{"formula": "cyclo[CCH(O)CH2CH2CHCH]* + O* → cyclo[CCH(O)CH2CHCHCH]* + OH* on Ru(10-11)", "xc": "harmonic transition-state theory on r²SCAN+rVV10//rev-vdW-DF2", "remark": "the same calculation in rev-vdW-DF2 missed its lab check on barriers", "common logarithm of the rate constant of the forward reaction in s⁻¹ per site, at 200 °C and unit coverages": -2.4, "common logarithm of the rate constant of the forward reaction in s⁻¹ per site, at 300 °C and unit coverages": 0.4, "common logarithm of the rate constant of the forward reaction in s⁻¹ per site, at 400 °C and unit coverages": 2.3, "log10 of the reverse rate coefficient in s⁻¹ per surface site at 300 °C, for unit coverages of the reacting species": 0.9}
{"formula": "reaction TiCpCl* → TiCl* + (Cp)* on Si-terminated C49-TiSi2(021) (axes a < c < b)", "xc": "harmonic transition-state theory on optB88-vdW//rev-vdW-DF2", "remark": "the same calculation in rev-vdW-DF2 missed its lab check on barriers; the surface itself rearranges; the barrier may be far too high, as the path may not begin at the reactant's lowest pose; DFT didn't follow the whole path", "log10(kf/s⁻¹) at 200 °C": -1.3, "log10(kf/s⁻¹) at 300 °C": 1.4, "log10(kf/s⁻¹) at 400 °C": 3.2}
{"formula": "reaction MoH2Cp2* → MoHCp2* + H* on Si-terminated tetragonal MoSi2(112)", "xc": "harmonic transition-state theory on r²SCAN+rVV10//rev-vdW-DF2", "remark": "the same calculation in rev-vdW-DF2 missed its lab check on barriers", "log10(kf/s⁻¹) at 200 °C": 9.2, "log10(kf/s⁻¹) at 300 °C": 9.9, "log10(kf/s⁻¹) at 400 °C": 10.3, "log10 of the reverse rate coefficient in s⁻¹ per surface site at 300 °C, for unit coverages of the reacting species": 0.5, "log10 of the probability of reaction per surface impingement from the gas at 300 °C": 0.0}
{"formula": "BH3* → BH2* + H* on Mo(110) precovered with 5.3 Cl/nm²", "case": "A = 1.12 nm²", "xc": "harmonic transition-state theory on optB88-vdW//rev-vdW-DF2", "remark": "the same calculation in rev-vdW-DF2 missed its lab check on clean surfaces' barriers", "log10(kf/s⁻¹) at 200 °C": 10.8, "log10(kf/s⁻¹) at 300 °C": 11.3, "log10(kf/s⁻¹) at 400 °C": 11.7}
{"formula": "H-transfer step from adsorbed CCH2CH2C to the Ir(111) surface, CCH2CH2C* → CCH2CHC* + H*", "xc": "harmonic transition-state theory on RPBE//rev-vdW-DF2", "log10(kf/s⁻¹) at 200 °C": 2.1, "log10(kf/s⁻¹) at 300 °C": 4.0, "log10(kf/s⁻¹) at 400 °C": 5.3, "log10 of the reverse rate coefficient in s⁻¹ per surface site at 300 °C, for unit coverages of the reacting species": 6.8}
{"formula": "reaction Rh(cod)(Cp)* → Rh(cod)* + (Cp)* on Rh(211)", "case": "cod: 1,5-cyclooctadiene", "xc": "harmonic transition-state theory on RPBE//rev-vdW-DF2", "remark": "the reactant is unbound in this method, so this means little", "log10(kf/s⁻¹) at 200 °C": 12.4, "log10(kf/s⁻¹) at 300 °C": 12.6, "log10(kf/s⁻¹) at 400 °C": 12.7}
{"formula": "reaction SiO* → O* + Si* on Si-terminated NiSi2(111)", "xc": "harmonic transition-state theory on r²SCAN+rVV10//rev-vdW-DF2", "remark": "the same calculation in rev-vdW-DF2 missed its lab check on barriers", "log10(kf/s⁻¹) at 200 °C": -6.7, "log10(kf/s⁻¹) at 300 °C": -3.2, "log10(kf/s⁻¹) at 400 °C": -0.7, "log10 of the reverse rate coefficient in s⁻¹ per surface site at 300 °C, for unit coverages of the reacting species": 6.9, "log10 of the probability of reaction per surface impingement from the gas at 300 °C": 0.0}
{"formula": "RuSi(110) (CsCl type, Ru/Si-terminated): cyclo[C(CH2CH3)(SiH3)CHCHCHCH]* → cyclo[C(CH2CH3)(SiH2)CHCHCHCH]* + H*", "xc": "harmonic transition-state theory on rev-vdW-DF2", "remark": "this method missed its lab check on barriers; it probably has a faster way to split", "log10(kf/s⁻¹) at 200 °C": 10.9, "log10(kf/s⁻¹) at 300 °C": 11.4, "log10(kf/s⁻¹) at 400 °C": 11.7, "log10 of the reverse rate coefficient in s⁻¹ per surface site at 300 °C, for unit coverages of the reacting species": 10.5, "log10 of the probability of reaction per surface impingement from the gas at 300 °C": 0.0}
{"formula": "cyclo[CH(SiH2)CHCHCHCH]_ads → cyclo[CH(SiH)CHCHCHCH]_ads + H_ads at the Co/Si-terminated CoSi2(110) surface", "xc": "harmonic transition-state theory on rev-vdW-DF2", "remark": "this method missed its lab check on barriers; the saddle has no imaginary mode on a rigid slab", "log10(kf/s⁻¹) at 200 °C": 10.7, "log10(kf/s⁻¹) at 300 °C": 11.1, "log10(kf/s⁻¹) at 400 °C": 11.3, "log10 of the reverse rate coefficient in s⁻¹ per surface site at 300 °C, for unit coverages of the reacting species": 11.8}
{"formula": "the reaction WCp2* + H* → W(Cp)* + CpH* on W(110)", "xc": "harmonic transition-state theory on r²SCAN+rVV10//rev-vdW-DF2", "remark": "the same calculation in rev-vdW-DF2 missed its lab check on barriers; the saddle is only one stage's, and another may be higher; DFT didn't follow the whole path", "common logarithm of the rate constant of the forward reaction in s⁻¹ per site, at 200 °C and unit coverages": -12.2, "common logarithm of the rate constant of the forward reaction in s⁻¹ per site, at 300 °C and unit coverages": -7.9, "common logarithm of the rate constant of the forward reaction in s⁻¹ per site, at 400 °C and unit coverages": -4.8, "log10 of the reverse rate coefficient in s⁻¹ per surface site at 300 °C, for unit coverages of the reacting species": 0.0}
{"formula": "H atom transfer from adsorbed CH2C to the Al-terminated RuAl(100) surface, leaving CHC*", "xc": "harmonic transition-state theory on rev-vdW-DF2", "remark": "this method missed its lab check on barriers", "log10(kf/s⁻¹) at 200 °C": 5.6, "log10(kf/s⁻¹) at 300 °C": 6.8, "log10(kf/s⁻¹) at 400 °C": 7.7, "log10 of the reverse rate coefficient in s⁻¹ per surface site at 300 °C, for unit coverages of the reacting species": 7.1}
{"formula": "SiClCH2CHCH2_ad → SiCH2CHCH2_ad + Cl_ad on RhSi(011) (MnP-type, Si-terminated, axes b < a < c)", "xc": "harmonic transition-state theory on RPBE//rev-vdW-DF2", "log10(kf/s⁻¹) at 200 °C": 12.4, "log10(kf/s⁻¹) at 300 °C": 12.6, "log10(kf/s⁻¹) at 400 °C": 12.8, "log10 of the reverse rate coefficient in s⁻¹ per surface site at 300 °C, for unit coverages of the reacting species": 6.9}
{"formula": "the reaction Al(CH3CH(CH3)O)(C2H5)* → Al(C2H5)* + CH3CH(CH3)O* on Al-terminated γ-TiAl(110)", "xc": "harmonic transition-state theory on RPBE//rev-vdW-DF2", "log10(kf/s⁻¹) at 200 °C": 5.9, "log10(kf/s⁻¹) at 300 °C": 7.0, "log10(kf/s⁻¹) at 400 °C": 7.9, "log10 of the reverse rate coefficient in s⁻¹ per surface site at 300 °C, for unit coverages of the reacting species": 7.6}